tetragonal Hf₃Ga₂ (P4/mbm) (+3% biaxial strain in the (001) plane, other dimensions held) was studied in hybrid DFT (HSE06), where its electronic density of states near the Fermi level (within about 0.2 eV) equals 0.815 states/eV per atom, its strain energy equals 28.61 meV atom⁻¹ and its direction-averaged in-plane stress σip (positive for tension) equals 7.196 GPa.

Within PET-MAD-S 1.6 (machine-learned potential), orthorhombic Ba₃Zn₂Ge₂ (Immm) (remark: without LO-TO splitting) is found to have a highest Γ-point phonon frequency of 172 cm⁻¹.

Within sX-LDA, WMoO6 (P3m1) is found to have a theoretical E_gap of 2.8 eV.

Within DD-r²SCANH+SOC, CTe2 (Pbcn) is found to have a theoretical Eg (direct) of 1.949 eV.

trigonal Ga₃AlPAs₃ (P3m1) (+2% biaxial strain in the (10-10) plane) was studied in CHGNet 0.3.0 (machine-learned potential), where its V/N equals 23 Å³ per atom.

Within HSEsol, orthorhombic FeCo₁₀Ni (Pmm2) is found to have an electronic density of states near the Fermi level (within about 0.4 eV) of 0.329 states/eV per atom, a spin polarization near the Fermi level of -38.66 % and a largest single-site spin moment (m_max) of 3.112 μ_B.

Within DFT (r2SCAN), trigonal InHgGaF₆ (P312) is found to have a direction-averaged hole mass mh (harmonic mean) of 1.299 m0 and an optical transition energy (median) of 5.690 eV.

rhombohedral Pb₃GeSe₄ (R3̄m) was studied in DFT (r2SCAN), where its theoretical E_gap equals 0.5 eV.